Calculated properties

formula & system & theory & remark & frozen-fragment dissociation energy for loss of neutral HfCl$_2$ [eV] \\
\hline
HfO$_2$(-111) (monoclinic), bare then modified, O ⟶ 2 Cl at 5.3 nm⁻² & recoil ejection of HfCl2 from the surface, kick along the outward normal to the group HfCl2 as a whole with ligands that it shared with its neighbours, which has 4 Hf-O and 2 Cl-Hf bonds to the surface and whose Hf lies 5.73 Å below the highest atom, 1.31 nm² cell at 0 K & PBEsol on r2SCAN geometries & not checked against measurements & 18.01 \\